Calculated properties

| compound | symmetry | theory | result |
|---|---|---|---|
| triclinic Al4CaMg4N8Sr | #1 | PET-OMAD-S (machine-learned potential) | Voigt–Reuss–Hill shear modulus 74.17 GPa; isotropic Young's modulus in the Voigt–Reuss–Hill (VRH) scheme 186.2 GPa; highest phonon frequency at q = 0 for the cell used in the calculation 766.3 cm-1; energy of mixing ΔE_mix (reference states: CaMg2Al2N4 and SrMg2Al2N4, both in space group Cm) 2.863 meV/atom; ν_H 0.256; polycrystalline P-wave velocity 8.180 km/s |
| monoclinic AlIn3ScTe6Y | #5 | PET-OMAD-S (machine-learned potential) | Voigt–Reuss–Hill shear modulus 20.11 GPa; isotropic Young's modulus in the Voigt–Reuss–Hill (VRH) scheme 50.49 GPa; highest phonon frequency at q = 0 for the cell used in the calculation 222.4 cm-1; energy of mixing ΔE_mix (reference states: YSc2In3Te6 and YAl2In3Te6, both in space group C2/m) 9.023 meV/atom; ν_H 0.255; polycrystalline P-wave velocity 3.207 km/s |